| compound | space group | case | method | average outward displacement of the defect's nearest neighbors [Å] | maximum atomic displacement in the host lattice [Å] |
|---|---|---|---|---|---|
| Al₃In₃As₅Sb | P3m1, trigonal | neutral v_{Al} defect (next to 1 As and 3 Sb), 36-atom cell | r²SCAN | -0.338 | 0.341 |